Calculated properties

formula & case & method & remark & mean energy of the lowest majority-spin Ta d level in the conduction band (above the valence band edge) [eV] & bottom of the lowest majority-spin Ta d level in the conduction band (above the valence band edge) [eV] & top of the lowest majority-spin Ta d level in the conduction band (above the valence band edge) [eV] & degree of filling of the lowest majority-spin tantalum d impurity level in the conduction band [%] & share on Ta of the lowest majority-spin Ta d level in the conduction band [%] \\
\hline
InGaZnO4 (R3m) containing 3.1×10²¹ cm⁻³ of Ta_In defects (25% of In sites) & layered Ga/Zn ordering, periodically repeated neutral impurities, r2SCAN lattice of the pure host crystal, spin-orbit coupling not included & r²SCAN & not checked against measurements; its carriers are neither clearly free nor bound & 3.30 & 2.41 & 3.94 & 71 & 60 \\